Calculations on Nb6AlIn2C3 in Cm with r2SCAN yield a mean In–neighbor distance (12 nearest neighbors) of 3.068 Å and a mean Al–neighbor distance (12 nearest neighbors) of 3.062 Å.